Simulation summary

OH-terminated amorphous SiO$_2$ (4.1 OH nm⁻²), reaction [CHO2]* + Ru(tmm)(CO)3 → [CHO2]Ru(tmm)(CO)2* + CO (Ru(tmm)(CO)3 = tricarbonyl(trimethylenemethane)ruthenium) at a full inhibitor layer of HCOOH (bound by HCOOH + OH* → CHO2* + H2O; 4.1 per nm²), simulation cell cross-section 1.45 nm² by optB88-vdW//r2SCAN+rVV10 (remark: not checked against measurements; an unconfirmed saddle; one patch of a glass that a learned potential made; the slab has a lower form) → apparent barrier (transition state vs. separated reactants) 1.22 eV, activation barrier from the adsorbed state 1.91 eV